Computed values

Crystal & Space group & System & Functional & Remark & Principal ¹¹⁹Sn hyperfine value (smallest in size) [MHz] & Principal ¹¹⁹Sn hyperfine value (middle in size) [MHz] & Principal ¹¹⁹Sn hyperfine value (largest in size) [MHz] \\
\hline
rutile SnO$_{2}$ & No. 136 & (Zn$_{\mathrm{Sn}}$ + Sb$_{\mathrm{Sn}}$) complex, charge +1, spin 1, about C1 symmetry, nucleus: Sn with 6 O at 2.02 to 2.17 Å, 4.92 Å from the atom with the most spin & HSE06 & the isotropic part lacks core polarization & 71.7 & 74.5 & 82.6 \\